DFT results

| crystal | symmetry | functional | result |
|---|---|---|---|
| Tl₂Mn₂VTe₆ | C2/m, #12 | r2SCAN+rVV10 | net magnetic moment μ 0.84 Bohr magnetons per atom |
| Sr2CaNi7B2 | R-3m | DFT (r2SCAN) | ε2 at 3 eV excluding the intraband (Drude) term 10; ε2 at 5 eV excluding the intraband (Drude) term 6.4 |
| RhIr3Ge4 | Pm | DFT (r2SCAN) | real part of the dielectric function at 633 nm 7.4; optical dielectric constant (imaginary part, 633 nm) 16 |
| MnCrO₃ | P-1, #2 | r2SCAN+U shifted to the HSE06 gap | n(0) 2.34; high-frequency relative permittivity 5.50; real part of the complex refractive index at 589 nm 2.49; optical birefringence (λ → ∞) 0.287; birefringence value (Δn) at λ = 589 nm 0.391; Abbe coefficient 9.2 |